* P42/nmc-phase ZrO2 (tetragonal), ε_xx = ε_yy = +2% referred to the polar phase's (111) plane, this phase's own lowest-energy orientation: r2SCAN+rVV10 effective coordination number of Zr 6.3, mean bond length of Zr 2.149 Å, effective coordination number of O 3.2, mean bond length of O 2.148 Å
* adsorbate-free Au(111) surface, ordered monolayer of the carboxylic acid C19H38O2 (R-COOH → RCOO* + ½ H2, R = octadecyl), packing density 3.92 molecules/nm², 2 per supercell: r2SCAN+rVV10 on rev-vdW-DF2 geometries (remark: this kind of calculation missed its lab check; such changes were mostly too negative; without the herringbone reconstruction) change in work function on coating -0.63 eV
* amorphous form of InGaZnO4, O atom (bonded to 1 In and 2 Ga; 2.97 Å from the defect) (the lower in coupling of 2 such) at an O vacancy holding one H (charge +1; as H on metal; the missing O was bonded to 2 In and 1 Ga; nearest metals Ga at 1.8 Å, In at 2.2 Å, In at 3.0 Å, Ga at 3.7 Å and Ga at 3.7 Å): HSE06 on r2SCAN geometries (remark: such values missed their lab check; a learned potential made the glass) quadrupole coupling C_Q of ¹⁷O 5.27 MHz
* bixbyite diindium trioxide (Ia-3, cubic), Fe_In center, charge 0, spin 5/2, on the In site with 6 O at a mean 2.19 Å, about C2 symmetry, nucleus: In with 6 O at 2.17 to 2.21 Å, 3.8 Å from the atom with the most spin, mean of 2 alike: r2SCAN on HSE06 geometries (remark: the isotropic part lacks core polarization) isotropic ¹¹⁵In hyperfine coupling a 5.17 MHz, axial ¹¹⁵In hyperfine coupling b (A∥ = a + 2b) 0.67 MHz
* non-crystalline In–Ga–Zn oxide with [In]:[Ga]:[Zn] = 3:1:1, O atom (neighbours Ga at 1.93 Å (which has 5 O), Zn at 1.96 Å (4 O), Zn at 2.02 Å (4 O), In at 2.20 Å (4 O); 3.29 Å from the defect) at an O vacancy holding one H (charge -1; as H on metal; the missing O was bonded to 3 In; nearest metals In at 1.8 Å, In at 2.0 Å, In at 2.5 Å, Zn at 2.6 Å and In at 3.6 Å): LAK ΔSCF on r2SCAN geometries (remark: not checked against measurements; a learned potential made the glass; metals trap two of the electrons, and in HSE06 such forms are almost never as stable as charge +1; without the cell's charged background, about 0.2 eV higher per unit of positive charge) core-level O 1s binding-energy shift (relative to its element's mean in the defect-free film) -0.56 eV
* Ge-Ge bond-breaking attack of HF2⁻(aq) on the GeH(GeH3)2-GeH3 cluster model of germanium, microsolvated by 3 additional H2O, c(etchant) = 1 mol/L, direct path without an adduct: r2SCAN-D4/SMD//B3LYP-D4 (remark: this method missed its lab check; the change with temperature is unreliable; ωB97M-V's barriers for Ge and SiGe are far above those from measured etch rates) log10 of the Eyring rate per bond in s⁻¹ (80 °C, 1 mol/L of etchant) -11.7
* the hcp Ru(0001) / I4/mmm Pt2Si(112) junction, listed from the bottom up, matched at 15:4 surface cells, strained by up to 1.9%, close-packed rows parallel: r2SCAN + Landauer transport (remark: this method missed its lab check on sharp joins of pure metals; an idealized interface) specific resistance 1.61 fΩ m², mean electron reflection probability (incident from the lower Ru) 77.0 %, mean electron reflection probability (incident from the upper Pt2Si) 49.2 %, Landauer conductance per area 0.3924 ×10¹⁵ S/m²
* bare Ir(111) slab, surface Ir atom (bonded to 9 Ir, and to Co of the adsorbate; 0.1 Å above the adsorbate-free surface's top heavy atom) beside intact adsorbed CoCp2, surface concentration Γ = 0.98 nm⁻²: PBEsol ΔSCF on r2SCAN+rVV10 geometries (remark: its lab check passed, but had no case like this; partly dissociated, with a bond stretched by over 18%) core-level Ir 4f7/2 binding energy (from the Fermi level, calibrated to one measured line) 60.38 eV, core-level Ir 4f7/2 binding-energy shift (relative to the substrate's own line) -0.42 eV
* three-coordinated Si defect (2 × Si, 1 × O neighbors) near the interface of Si(001) with a SiO2/HfO2 stack, SiO2 next to the Si, 0.5 Å into the Si from interface 4, the lower (001) face of Si against SiO2, total charge 0, reaction: Si• + H2 → Si-H + H: r2SCAN + harmonic transition-state theory (remark: one path at one site in one model; the released atom ends up bonded, not free; only H's modes are counted; no tunnelling; the same calculation in HSE06 missed its lab check) kinetic isotope effect on the forward rate, hydrogen over deuterium (at 125 °C) 4.8, kinetic isotope effect on the forward rate, hydrogen over deuterium (at 400 °C) 2.8
* ScPt2Si (Cmcm), r2SCAN structure, axes a < c < b: LAK + Boltzmann transport with a constant mean free path (remark: the same calculation in r2SCAN missed its lab check; so anisotropic that a polycrystal's value can lie far from the mean) apparent carrier density from the size of the mean Hall coefficient at 295 K 10.1 ×10²² cm⁻³, Hall mobility at 295 K per nm of mean free path 0.277 cm²/(V s)
* non-crystalline In–Ga–Zn oxide with [In]:[Ga]:[Zn] = 1:3:2, Ga atom (bonded to 5 O at 1.88 to 1.97 Å), sample 5, generated by quenching, no defect introduced: r2SCAN (remark: such values missed their lab check; a learned potential made the glass) quadrupole coupling C_Q of ⁷¹Ga 11.3 MHz, field-gradient asymmetry η 0.25
* RuAl (Pm-3m), free-standing 1.17 nm diameter [100] nanowire, 24 atoms per repeat, as Al12Ru12, 300 K, current along the wire: r2SCAN (remark: not checked against measurements; magnetic here, unlike the bulk, perhaps spuriously; functionals differ widely on its moments) ballistic conductance (Fermi level shifted by -0.2 eV) 13.9 G₀, ballistic conductance (Fermi level shifted by -0.1 eV) 12.3 G₀, ballistic conductance (Fermi level shifted by +0.1 eV) 13.7 G₀, ballistic conductance (Fermi level shifted by +0.2 eV) 12.9 G₀
* hexagonal titanium diboride, r2SCAN-optimized geometry: LAK mean Fermi velocity 6.71 ×10⁵ m/s
* Ti at the fcc Cu Σ5 (310)[001] symmetric tilt GB, solute coverage of one atom per 0.81 nm²: r2SCAN (remark: not checked against measurements) free-surface segregation energy from a substitutional site in bulk Cu (negative if bound) (solute at its most stable site on either fracture surface) -0.20 eV
* hexafluoroacetylacetone (enol) adsorbed on bare Cu2O(111), non-dissociative adsorption, θ = 0.81 nm⁻²: r2SCAN+rVV10 (remark: at best metastable, as a reacted form is lower in r2SCAN+rVV10) net Bader charge on the adsorbate -0.16 e, vacuum level shift on adsorption 0.55 eV
* amorphous SiO2 with 4.1 Si-CH3 groups/nm², O atom (in O4Ru; bonded to Ru, and to C of the surface) of reacted RuO4 (turned into CH3O4Ru (with CH3 from the slab, on Si)), surface concentration Γ = 0.69 nm⁻²: r2SCAN on r2SCAN+rVV10 geometries (remark: one small patch, and a learned potential made the glass; other products may be lower; less sure, as electrons probably drifted into a level that the hole pulls down) Bader charge of O (with the core hole, counting its charge) -0.58 e, adsorbate's gain of Bader electrons with the core hole (which overstates the charge transfer) 0.30
* pristine TiN (100) facet, C atom (bonded to H and 2 C; one of 5 alike) of intact adsorbed PhSH, surface concentration Γ = 0.86 nm⁻²: r2SCAN ΔSCF on r2SCAN+rVV10 geometries (remark: its lab check passed, but had no case like this) core-level C 1s binding energy (from the Fermi level, calibrated to one measured line) 285.04 eV
* non-crystalline In–Ga–Zn oxide with [In]:[Ga]:[Zn] = 2:1:1, O atom (neighbours Zn at 1.88 Å (which has 4 O), Zn at 1.89 Å (4 O), In at 2.09 Å (6 O)), undefected host, quenched structure no. 3, broadening width 1 eV, energies corrected to reproduce the experimental peak in ZnO: r2SCAN with a full core hole (remark: not checked against measurements; a learned potential made the glass) peak cross-section of the O K-edge absorption (1st of 2 peaks) 0.86 Mb, peak cross-section of the O K-edge absorption (2nd of 2 peaks) 1.01 Mb
* Si-doped polar orthorhombic (Pca2_1) HfO2 with Si on 6.25% of the cation sites and uncompensated vacancies on 3.12% of the O sites, zero external stress, random alloy modelled by one Hf30Si2O62 SQS: LDA (remark: not checked against measurements) Hill bulk modulus 228 GPa, Hill shear modulus 106 GPa
* uncharged 180° domain wall in an NbOI2-type monolayer of NbOBr2, at +4% strain along the metal-oxygen chain axis with the other axis held, started within a pair of chains, two walls per 4 cells: LDA (remark: not checked against measurements; the wall may be at a saddle, and functionals differ widely) wall energy (negative if stripes are preferred) 1.77 meV/Å, wall width (from the steepest gradient between rows) 3.0 Å, peak polar displacement between the walls as a share of the uniform layer's 1
* gas-phase oxidative-addition intermediate (reactants RhCl(CO) + SiH4, product RhH(SiH3)Cl(CO)), triplet, with both the old and the new bonds, off the path: ωB97M-V//ωB97X-D3(BJ) (remark: not checked against measurements) enthalpy at 298 K relative to the separated reactants -48.7 kJ/mol
* OH-terminated amorphous HfO2 (6.7 OH nm⁻²), reaction O-H* + Ru(EtCp)(dmpd) → O-Ru(EtCp)* + Hdmpd (Ru(EtCp)(dmpd) = (2,4-dimethylpentadienyl)(ethylcyclopentadienyl)ruthenium), supercell area of 1.19 nm²: rev-vdW-DF2//r2SCAN+rVV10 (remark: not checked against measurements; one patch of a glass that a learned potential made) reaction energy (from the separated reactants to the adsorbed products) -0.54 eV, reaction energy (from the separated reactants to the separated products) 0.59 eV, desorption energy of the gaseous product 1.13 eV
* non-crystalline In–Ga–Zn oxide with [In]:[Ga]:[Zn] = 4:1:1, In atom (with a share of the trapped electrons; neighbours O at 2.21, 2.28, 2.32, 2.33 and 2.36 Å; nearest metal Ga at 3.23 Å; 1.97 Å from the defect) at an O vacancy (charge 0; the missing O was bonded to 3 In and 1 Zn; nearest metals In at 1.9 Å, In at 2.0 Å, In at 2.4 Å, Zn at 2.7 Å and Ga at 3.6 Å): HSE06 on r2SCAN geometries (remark: such values missed their lab check, which had only other elements; a learned potential made the glass; it may ionize in a larger cell; the sign means little, as η is near 1) quadrupole coupling C_Q of ¹¹⁵In 116 MHz, field-gradient asymmetry η 0.89
* amorphous In-Ga-Zn oxide (In:Ga:Zn = 2:3:1), In atom (neighbours O at 2.10, 2.11, 2.14, 2.16, 2.31 and 2.37 Å; nearest metal In at 2.99 Å; 4.02 Å from the defect) at an O vacancy holding one H (charge 0; as H on metal; the missing O was bonded to 2 In, 1 Ga and 1 Zn; nearest metals In at 1.9 Å, In at 2.0 Å, In at 2.6 Å, In at 2.8 Å and Ga at 3.4 Å): LAK on r2SCAN geometries (remark: a learned potential made the glass; this form is never the stable one in HSE06) net s spin on the atom (in its PAW sphere) 0.002 electrons, net p spin on the atom (in its PAW sphere) 0.000 electrons, net d spin on the atom (in its PAW sphere) 0.000 electrons